crystal	space group	theory	formation energy [eV per atom]	experimental value
tetragonal ZnEuPF	P4/nmm, #129	r2SCAN	-2.08	-
wurtzite MgSe	P63mc, #186	r2SCAN+rVV10	-1.46	MgSe (NaCl type (B1), Fm-3m): formation enthalpy = -272 kJ/mol (298 K)
Ca2PbS3	Immm	r2SCAN	-1.84	-
monoclinic Y4AsP2	P2/m, #10	PBE	-1.38	-
cubic MnLi2Ge	Fm-3m, #225	PBE	0.00	-
orthorhombic VTa4B4	Cmmm, #65	PBE	-0.75	-
rhombohedral LuSc3B4O12	R32, #155	PBE	-2.96	-
ZrReP	Pnma	r2SCAN	-0.91	-